{"compound": "bare Cu(111) vs. a-Al2O3 (7.2 OH/nm²)", "system": "initial uptake of trimethylaluminium after the inhibitor acetic acid (100 Pa; a full layer wherever it stays), precursor supplied at 10 Pa", "method": "transition-state theory on r2SCAN+rVV10 (no better than guessing on published processes)", "remark": "this method missed its lab check on sticking probabilities; first steps on ideal surfaces, not a film's selectivity; one patch of a glass that a learned potential made; the slab has a lower form; this approach missed its lab check on selectivity; uptake on Al2O3 is rough; uptake on Cu(111) is rough", "log10[uptake rate on Cu(111) / uptake rate on Al2O3] at 250 °C": 2.4, "log10[uptake rate on Cu(111) / uptake rate on Al2O3] at 350 °C": 1.9}